First-principles data

RPBE predicts that Ta substituting for Si at the (011) twin boundary in C54 TiSi2 (0.88 solute atoms per nm², with a the shortest axis and c the longest) (remark: not checked against measurements) has a segregation energy from the same sort of site in bulk TiSi2 (negative if bound) at the most stable site of -0.13 eV.